- amorphous InGaZnO4 quenched at 3 K/ps, In atom (bonded to 6 O; 3.23 Å from the defect) at interstitial H (charge +1; as a hydroxyl; nearest metals Ga at 2.3 Å, Ga at 2.4 Å, In at 2.6 Å, Ga at 3.0 Å and Ga at 3.0 Å): DFT-r2SCAN (remark: not checked against measurements; a learned potential made the glass; without the cell's charged background, about 0.2 eV higher per unit of positive charge; with the core hole its sign may differ) ΔEB(In 1s, initial state) with respect to the pristine-film In average 0.18 eV, change in the atom's initial-state In 1s binding energy on introducing the defect 0.04 eV
- amorphous In-Ga-Zn-O (In:Ga:Zn = 3:1:2), In atom (bonded to 5 O; 3.77 Å from the defect) at an O vacancy (charge 0; the missing O was bonded to 2 In and 1 Ga; nearest metals In at 1.7 Å, In at 2.3 Å, Ga at 2.4 Å, Ga at 3.1 Å and Zn at 3.5 Å): DFT-r2SCAN (remark: not checked against measurements; a learned potential made the glass; it may ionize in a larger cell; with the core hole its sign may differ) ΔEB(In 1s, initial state) with respect to the pristine-film In average 0.15 eV, change in the atom's initial-state In 1s binding energy on introducing the defect -0.03 eV
- amorphous oxide of In and Ga in the atomic ratio 3:1, In atom (bonded to 5 O; to 6 O without the defect; 2.63 Å from the defect) at interstitial H (charge +1; as a hydroxyl; nearest metals In at 2.6 Å, In at 2.7 Å, In at 2.8 Å, In at 2.9 Å and In at 3.0 Å): DFT-r2SCAN (remark: not checked against measurements; a learned potential made the glass; includes a lasting rearrangement of the glass; without the cell's charged background, about 0.2 eV higher per unit of positive charge; with the core hole its sign may differ) ΔEB(In 1s, initial state) with respect to the pristine-film In average 0.55 eV, change in the atom's initial-state In 1s binding energy on introducing the defect -0.06 eV
- amorphous In-Ga-Zn oxide (In:Ga:Zn = 2:2:1), In atom (bonded to 6 O; 3.35 Å from the defect) at interstitial H (charge -1; as a hydroxyl; nearest metals Ga at 2.3 Å, Ga at 2.8 Å, In at 2.9 Å, Zn at 2.9 Å and In at 3.3 Å): DFT-r2SCAN (remark: not checked against measurements; a learned potential made the glass; metals trap two of the electrons, and in HSE06 such forms are almost never as stable as charge +1; includes a lasting rearrangement of the glass; without the cell's charged background, about 0.2 eV higher per unit of positive charge; with the core hole its sign may differ) ΔEB(In 1s, initial state) with respect to the pristine-film In average -0.25 eV, change in the atom's initial-state In 1s binding energy on introducing the defect 0.07 eV
- amorphous oxide of In and Zn in the atomic ratio 2:1, In atom (bonded to 6 O; 2.66 Å from the defect) at interstitial H (charge +1; as a hydroxyl; nearest metals In at 2.4 Å, In at 2.7 Å, In at 2.8 Å, In at 2.9 Å and In at 3.3 Å): DFT-r2SCAN (remark: not checked against measurements; a learned potential made the glass; without the cell's charged background, about 0.2 eV higher per unit of positive charge; with the core hole its sign may differ) ΔEB(In 1s, initial state) with respect to the pristine-film In average -0.06 eV, change in the atom's initial-state In 1s binding energy on introducing the defect 0.11 eV
- a-In2O3, In atom (bonded to 5 O; 3.95 Å from the defect) at an O vacancy holding one H (charge -1; as H on metal; the missing O was bonded to 3 In; nearest metals In at 1.8 Å, In at 1.9 Å, In at 2.2 Å, In at 3.5 Å and In at 3.5 Å): DFT-r2SCAN (remark: not checked against measurements; a learned potential made the glass; it may ionize in a larger cell; metals trap two of the electrons, and in HSE06 such forms are almost never as stable as charge +1; without the cell's charged background, about 0.2 eV higher per unit of positive charge; with the core hole its sign may differ) ΔEB(In 1s, initial state) with respect to the pristine-film In average 0.06 eV, change in the atom's initial-state In 1s binding energy on introducing the defect -0.01 eV
- amorphous In-Ga-Zn-O (In:Ga:Zn = 3:1:1), In atom (bonded to 5 O; 3.86 Å from the defect) at an O vacancy (charge 0; the missing O was bonded to 2 In and 2 Zn; nearest metals In at 1.8 Å, Zn at 2.0 Å, Zn at 2.1 Å, In at 2.4 Å and Zn at 3.2 Å): DFT-r2SCAN (remark: not checked against measurements; a learned potential made the glass; with the core hole its sign may differ) ΔEB(In 1s, initial state) with respect to the pristine-film In average -0.07 eV, change in the atom's initial-state In 1s binding energy on introducing the defect -0.15 eV
- amorphous In-Ga-Zn-O (In:Ga:Zn = 5:1:6), In atom (bonded to 5 O; 3.29 Å from the defect) at interstitial H (charge +1; as a hydroxyl; nearest metals Zn at 2.5 Å, Zn at 2.6 Å, In at 2.7 Å, In at 3.0 Å and Zn at 3.3 Å): DFT-r2SCAN (remark: not checked against measurements; a learned potential made the glass; without the cell's charged background, about 0.2 eV higher per unit of positive charge; with the core hole its sign may differ) ΔEB(In 1s, initial state) with respect to the pristine-film In average -0.02 eV, change in the atom's initial-state In 1s binding energy on introducing the defect 0.08 eV